clean Cu(110) surface after addition of 11.2 Br/nm², recoil ejection of Br from the surface, T = 0 K, cell area A = 0.72 nm², E_recoil = 4.446 eV, outward and ⊥ surface, outermost Br bound to 2 substrate Cu atoms, single trajectory by r2SCAN molecular dynamics → restoring force on the bromine atom at t = 16.46 fs 1.69 eV/Å, restoring force on the bromine atom at t = 35.04 fs 1.93 eV/Å, restoring force on the bromine atom at t = 56.96 fs 1.60 eV/Å, restoring force on the bromine atom at t = 78.82 fs 1.26 eV/Å, restoring force on the bromine atom at t = 110.67 fs 0.75 eV/Å, restoring force on the bromine atom at t = 152.52 fs 0.40 eV/Å
a-HfO₂ with each replaced O exchanged for 2 Br, 0.8 per nm², starting from the bare surface, recoil ejection of Br from the surface, one trajectory with 6.696 eV imparted along the outward normal to Br lying 0.40 Å below the uppermost atom and held to the surface by 2 Br-Hf bonds, 1.19 nm² surface cell at 0 K by r2SCAN molecular dynamics (remark: the fragment may still share charge with the slab where its flight was stopped; a learned potential made the glass) → restoring force on the bromine atom at t = 116.64 fs 0.64 eV/Å, restoring force on the bromine atom at t = 140.64 fs 0.40 eV/Å